* Ba7In3O2 (space group Cmmm): DFT-PBEsol average volume per atom 32 Å^3/atom
* gamma-MoC (space group P-6m2), +1.5% biaxial strain in the (0001) plane: DFT (LDA) average volume per atom 10 Å^3/atom